DFT results

| Crystal | System | Functional | Remark | Core-level Ga 2p binding-energy shift (relative to its element's mean in the defect-free film, mean over 16 sites where that is Ga) [eV] | Core-level Ga 2p binding-energy shift (relative to its element's mean in the defect-free film, lowest of 16 sites where that is Ga) [eV] | Core-level Ga 2p binding-energy shift (relative to its element's mean in the defect-free film, highest of 16 sites where that is Ga) [eV] | Scatter (1σ) of the core-level Ga 2p binding-energy shift (over 16 sites where that is Ga) [eV] | Core-level In 3d binding-energy shift (relative to its element's mean in the defect-free film, mean over 32 sites where that is In) [eV] | Core-level In 3d binding-energy shift (relative to its element's mean in the defect-free film, lowest of 32 sites where that is In) [eV] |
|---|---|---|---|---|---|---|---|---|---|
| a-InGaZnO4 at a low density of 4.75 g/cm³ | metal with a share of the trapped electrons at an O vacancy (charge 0) | LAK ΔSCF on r2SCAN geometries | not checked against measurements; a learned potential made the glass; some sites aren't minima in HSE06; some sites include a lasting rearrangement of the glass | -0.45 | -0.92 | -0.03 | 0.31 | -0.23 | -1.03 |